{"formula": "monolayer WSe2", "case": "one impact of a neutral 5 eV H atom, incident along the normal, aimed at a point 0.1 Å from the highest W atom, on a line that passes 1.84 Å from Se at the top and 1.87 Å from Se at the top, slab at 0 K, at the moment of the greatest force on the projectile", "xc": "r²SCAN molecular dynamics", "remark": "one trajectory, not a mean", "force acting on the projectile [eV/Å]": 25.1, "distance between the projectile and the nearest W atom [Å]": 1.15, "projectile depth coordinate measured from the host's highest atom (positive into the solid) [Å]": 0.52, "projectile KE [eV]": 0.06}
{"formula": "(100)-oriented Si slab with a 2×1 reconstruction and every dimer atom singly terminated by F", "case": "one impact of a neutral 75 eV Ar atom, incident along the normal, on a line that passes 1.31 Å from Si 2.5 Å below the top and 0.63 Å from Si 3.9 Å below the top, slab at 0 K, at the moment of the greatest force on the projectile", "xc": "r²SCAN molecular dynamics", "remark": "one trajectory, not a mean", "force acting on the projectile [eV/Å]": 95.6, "distance between the projectile and the nearest Si atom [Å]": 1.30, "projectile KE [eV]": 21.07}
{"formula": "reconstructed adsorbate-free β-Si3N4(0001)", "case": "one impact of a neutral 5 eV H atom, incident along the normal, on a line that passes 1.78 Å from N 0.8 Å below the top and 0.46 Å from Si 1.9 Å below the top, slab at 0 K, at the moment of the greatest force on the projectile", "xc": "r²SCAN molecular dynamics", "remark": "one trajectory, not a mean", "force acting on the projectile [eV/Å]": 17.7, "distance between the projectile and the nearest Si atom [Å]": 1.11, "projectile depth coordinate measured from the host's highest atom (positive into the solid) [Å]": 0.90, "projectile KE [eV]": 0.78}
{"formula": "rearranged form of amorphous Al2O3 with F", "case": "one impact of a neutral 50 eV Ar atom, incident along the normal, aimed at a point 0.1 Å from the highest Al atom, on a line that passes 0.84 Å from F 1.3 Å above the top and 0.10 Å from Al at the top, slab at 0 K, at the moment of the greatest force on the projectile", "xc": "r²SCAN molecular dynamics", "remark": "one trajectory, not a mean; a learned potential made the glass", "force acting on the projectile [eV/Å]": 38.5, "distance between the projectile and the nearest Al atom [Å]": 1.54, "projectile depth coordinate measured from the host's highest atom (positive into the solid) [Å]": -1.26, "projectile KE [eV]": 13.21}
{"formula": "fluorinated m-HfO2(-111) (18.3 F/nm²)", "case": "one impact of a neutral 50 eV Ne atom, incident along the normal, on a line that passes 1.14 Å from F 1.0 Å above the top and 1.30 Å from Hf 0.5 Å below the top, slab at 0 K, at the moment of the greatest force on the projectile", "xc": "r²SCAN molecular dynamics", "remark": "one trajectory, not a mean", "force acting on the projectile [eV/Å]": 43.8, "distance between the projectile and the nearest O atom [Å]": 1.29, "projectile depth coordinate measured from the host's highest atom (positive into the solid) [Å]": 1.23, "projectile KE [eV]": 15.08}
{"formula": "amorphous SiO2 grafted with 4.1 Si-CH3 per nm²", "case": "one impact of a neutral 25 eV Ar atom, incident along the normal, on a line that passes 0.98 Å from H 1.2 Å above the top and 1.54 Å from H 1.4 Å above the top, slab at 0 K, at the moment of the greatest force on the projectile", "xc": "r²SCAN molecular dynamics", "remark": "one trajectory, not a mean; a learned potential made the glass", "force acting on the projectile [eV/Å]": 10.0, "distance between the projectile and the nearest Si atom [Å]": 1.87, "projectile depth coordinate measured from the host's highest atom (positive into the solid) [Å]": -0.01}
{"formula": "monolayer hexagonal BN (h-BN), freestanding", "case": "one impact of a neutral 5 eV O atom, incident along the normal, on a line that passes 0.71 Å from B at the top and 0.73 Å from N at the top, slab at 0 K, at the moment of the greatest force on the projectile", "xc": "r²SCAN molecular dynamics", "remark": "one trajectory, not a mean", "force acting on the projectile [eV/Å]": 21.2, "distance between the projectile and the nearest B atom [Å]": 1.19, "projectile depth coordinate measured from the host's highest atom (positive into the solid) [Å]": -0.96}
{"formula": "uncovered Cu(111) substrate", "case": "one impact of a neutral 50 eV Ar atom, incident at 75° from the normal, on a line that passes 1.68 Å from Cu at the top and 0.98 Å from Cu at the top, slab at 0 K, at the moment of the greatest force on the projectile", "xc": "r²SCAN molecular dynamics", "remark": "one trajectory, not a mean", "force acting on the projectile [eV/Å]": 15.6, "distance between the projectile and the nearest Cu atom [Å]": 1.72, "projectile depth coordinate measured from the host's highest atom (positive into the solid) [Å]": -1.65, "projectile KE [eV]": 44.76}
{"formula": "freestanding 1LG", "case": "one impact of a neutral 5 eV Cl atom, incident along the normal, on a line that passes 1.10 Å from C at the top and 1.11 Å from C at the top, slab at 0 K, at the moment of the greatest force on the projectile", "xc": "r²SCAN molecular dynamics", "remark": "one trajectory, not a mean", "force acting on the projectile [eV/Å]": 10.0, "distance between the projectile and the nearest C atom [Å]": 2.02, "projectile depth coordinate measured from the host's highest atom (positive into the solid) [Å]": -1.57, "projectile KE [eV]": 0.76}